Calculated properties

4-cation-layer rutile (P42/mnm) TiO₂(110) slab in vacuum, 2×1 cell, with 5 H2O taken up on each face per 38 Å² cell; one-shot HSE06 on r2SCAN+rVV10 orbitals and geometries (remark: not checked against measurements; these methods wrongly put other TiO2 phases below rutile); formation energy from bulk rutile (P42/mnm) and free H₂O molecules at 0 K -215.2 meV per cation